First-principles data

tetragonal Rb6Mn2CrCl12 (space group #139) | r2SCAN+U+rVV10 | mean Bader basin volume (Rb) 28.1 Å³ | mean Bader basin volume (Mn) 10.9 Å³ | mean Bader basin volume (Cr) 11.0 Å³ | mean Bader basin volume (Cl) 32.0 Å³
monoclinic C11H15N3O2 (space group #15) | r2SCAN+rVV10 | mean Bader basin volume (C) 8.4 Å³ | mean Bader basin volume (H) 6.4 Å³ | mean Bader basin volume (O) 17.1 Å³ | mean Bader basin volume (N) 12.4 Å³
Ba2CuZrSe5 (space group Cmc21) | r2SCAN+rVV10 | mean Bader basin volume (Ba) 26.0 Å³ | mean Bader basin volume (Cu) 14.4 Å³ | mean Bader basin volume (Zr) 13.8 Å³ | mean Bader basin volume (Se) 32.7 Å³
tetragonal VBe12 (vanadium dodecaberyllide) (space group #139) | r2SCAN meta-GGA | mean Bader basin volume (V) 11.1 Å³ | mean Bader basin volume (Be) 4.0 Å³
tetragonal CaRu2Al2B (space group #123) | r2SCAN meta-GGA | mean Bader basin volume (Ca) 13.7 Å³ | mean Bader basin volume (Ru) 23.6 Å³ | mean Bader basin volume (Al) 13.2 Å³ | mean Bader basin volume (B) 9.7 Å³
titanite-type CaAlTaO5 | r2SCAN meta-GGA | mean Bader basin volume (Ca) 12.5 Å³ | mean Bader basin volume (Al) 3.5 Å³ | mean Bader basin volume (Ta) 8.8 Å³ | mean Bader basin volume (O) 15.2 Å³
tetragonal Ba4AgGa5Se12 (space group #81) | r2SCAN+rVV10 | mean Bader basin volume (Ag) 19.6 Å³ | mean Bader basin volume (Ba) 27.3 Å³ | mean Bader basin volume (Ga) 14.2 Å³ | mean Bader basin volume (Se) 34.4 Å³
tetragonal Ca3LaZn4 (space group #123) | r2SCAN meta-GGA | mean Bader basin volume (Ca) 15.5 Å³ | mean Bader basin volume (La) 26.0 Å³ | mean Bader basin volume (Zn) 31.8 Å³
orthorhombic VW14Mo (space group #65) | r2SCAN meta-GGA | mean Bader basin volume (V) 10.2 Å³ | mean Bader basin volume (W) 16.2 Å³ | mean Bader basin volume (Mo) 14.9 Å³
monoclinic Tl2PmTbSe4 (space group #10) | r2SCAN+rVV10 | mean Bader basin volume (Tl) 30.7 Å³ | mean Bader basin volume (Pm) 19.2 Å³ | mean Bader basin volume (Tb) 17.2 Å³ | mean Bader basin volume (Se) 34.1 Å³
tetragonal Ta2Ni9Ag (space group #123) | r2SCAN meta-GGA | mean Bader basin volume (Ta) 12.3 Å³ | mean Bader basin volume (Ni) 11.7 Å³ | mean Bader basin volume (Ag) 14.7 Å³
monoclinic Li2BaGeSe2S2 (space group #5) | r2SCAN meta-GGA | mean Bader basin volume (Li) 4.2 Å³ | mean Bader basin volume (Ba) 27.0 Å³ | mean Bader basin volume (Ge) 13.7 Å³ | mean Bader basin volume (Se) 38.1 Å³ | mean Bader basin volume (S) 34.4 Å³
tetragonal Sr3Mg4 (space group #139) | r2SCAN meta-GGA | mean Bader basin volume (Sr) 29.7 Å³ | mean Bader basin volume (Mg) 39.3 Å³
orthorhombic Mg2OsH4 (space group #63) | r2SCAN meta-GGA | mean Bader basin volume (Mg) 5.9 Å³ | mean Bader basin volume (Os) 24.1 Å³ | mean Bader basin volume (H) 8.8 Å³
monoclinic C7H8BrNO2S (space group #14) | r2SCAN+rVV10 | mean Bader basin volume (C) 10.8 Å³ | mean Bader basin volume (H) 5.8 Å³ | mean Bader basin volume (O) 18.4 Å³ | mean Bader basin volume (N) 13.9 Å³ | mean Bader basin volume (S) 5.7 Å³ | mean Bader basin volume (Br) 35.0 Å³
monoclinic Ag2P3 (space group #12) | r2SCAN meta-GGA | mean Bader basin volume (Ag) 20.9 Å³ | mean Bader basin volume (P) 18.7 Å³